Ac2Cd2AsPO2 [Imma] by HSE (remark: doubtful: it includes the strain energy of another functional's geometry) -> energy of mixing from AcCdPO and AcCdAsO in the P4/nmm structure 1.276 meV/atom